Within scalar-relativistic r2SCAN, a neutral Rh atom interacting with a neutral Hg atom in vacuum (screened-to-unscreened ratio of the internuclear potential, for the lowest state found) (remark: not checked against measurements) is found to have a ratio of the interatomic potential to the unscreened nuclear Coulomb repulsion at 0.4 Å of 0.0623, a ratio of the interatomic potential to the unscreened nuclear Coulomb repulsion at 0.45 Å of 0.0488, a ratio of the interatomic potential to the unscreened nuclear Coulomb repulsion at 0.5 Å of 0.0388, a ratio of the interatomic potential to the unscreened nuclear Coulomb repulsion at 0.6 Å of 0.0257, a ratio of the interatomic potential to the unscreened nuclear Coulomb repulsion at 0.7 Å of 0.0173 and a ratio of the interatomic potential to the unscreened nuclear Coulomb repulsion at 0.8 Å of 0.0116.

the aqueous equilibrium [Fe(C2H3N3)(H2O)5]³⁺ ⇌ [Fe(C2H3N3)(OH)(H2O)4]²⁺ + H⁺ (ligand, in any protonation state: 1,2,4-triazole) was studied in r2SCAN-D4/SMD//B3LYP-D4 with no outer waters and a literature proton hydration energy (remark: the same calculation in ωB97M-V/SMD missed its lab check; the method's mean absolute error on like measurements is 4.0 log units), where its −log₁₀ Ka (T = 25 °C) equals -7.7.